Calculated properties

CaMgMo2O8 (P422) was studied in MACE-MPA-0+D3(BJ) (machine-learned potential) (remark: doubtful: the cell and its end members may not have kept one structure), where its energy of mixing from CaMoO4 and MgMoO4 in the P4/nbm structure equals 19.05 meV/atom.